Calculated properties

In4Se in I4/m by HSE06+D3 -> density 7.41 g/cm³, energy above competing phases 101 meV/atom
CsPbLaF6(110) surface in Imm2 by r²SCAN -> ionization potential 7.3 eV
ScCoGa5 in P4/mmm by r²SCAN -> volume 16 Å³ per atom
ordered Ga0.875Al0.125Sb in F-43m by r²SCAN -> electron-phonon coupling λ with 0.1 holes per atom in r2SCAN 0.31, logarithmic mean energy of the phonons that couple with 0.1 holes per atom in r2SCAN 13.2 meV, superconducting temperature by anisotropic theory with 0.1 holes per atom in r2SCAN 0.0 K, superconducting temperature with 0.1 holes per atom in r2SCAN 0.0 K